Calculated properties

When a (100) film of BaPdInSn2 (about 10 Å thick (on the ordered crystal's own axes), with Al for the outermost In) is calculated with HSE12s+SOC, the computed E_g is 0.00 eV.
We ran r²SCAN+SOC on neutral antisite Mo on the vanadium sublattice (next to 8 Mo and 6 V) in Mo2PdV3 (P4/mmm, tetragonal) (24-atom cell) and found that its N(E) within ~0.4 eV of E_F is 0.965 states/eV per atom.
When a neutral S vacancy (next to 3 La) in BaLa2S4 (Cmcm) (28-atom cell) is calculated with r²SCAN (remark: doubtful: the moment doesn't fit the electron count, so bands are partly filled on this k-mesh), the computed largest gap near E_F is 1.791 eV and the computed gap between the highest occupied and lowest unoccupied levels is 0.000 eV.
We ran AM05 on a Cr substitutional on vanadium in VZn7 (Fm-3m, cubic) (1 in 4) (remark: doubtful: it includes the strain energy of another functional's geometry) and found that its substitution energy is 0.60 eV.
We ran HSE on an isolated sheet of MoTe4W and found that its E_vac − E_VBM is 5.18 eV.
When Ru substituting for Fe in FeSi2 (P4/mmm) (1 in 8) is calculated with LDA, the substitution energy is 0.52 eV.
When a neutral Ir vacancy (site 3 of 3) in Ir3Sc2Sn2 (R3m, rhombohedral) (28-atom cell, from the pure elements) is calculated with LDA (remark: doubtful: it includes the strain energy of another functional's geometry), the formation energy E_f is 1.22 eV.
When a (101) slab of Ca2Cu4Mg (I4/mcm, tetragonal) (12.0 Å film) is calculated with GGA-PBEsol, the N(E) within ~0.2 eV of E_F is 0.484 states/eV per atom.
We ran r²SCAN+rVV10 on a Si substitutional on C in tin(II) oxalate (C2/c, monoclinic) (1 in 12) and found that its lattice parameter a is 10.55 Å, its length of lattice vector b is 5.342 Å, its c lattice constant is 8.041 Å, its average distance from the dopant site to its 2 nearest neighbors is 1.586 Å and its relative change in mean atomic volume is 0.515 %.
When ZrTe (P-6m2) is calculated with PET-OMAD-S (machine-learned potential), the c44 is 103.3 GPa, the Poisson's ratio (Hill) is 0.235, the polycrystalline longitudinal sound velocity is 4.886 km s⁻¹, the transverse elastic wave velocity in the polycrystal is 2.877 km s⁻¹ and the elastic-constant Debye temperature T_D is 331.9 K.
We ran r²SCAN+SOC on a (101) slab of tungsten digermanide (I4/mmm, tetragonal) (6.1 Å film) and found that its work function is 4.90 eV.
When a Cu substitutional on Pd (site 2 of 3) in Pd12Sr (Immm, orthorhombic) (1 in 24) is calculated with GGA-PBEsol (remark: doubtful: it relaxed to a cell whose proportions differ from the given one's by over 8%), the N(E) within ~0.4 eV of E_F is 1.253 states/eV per atom.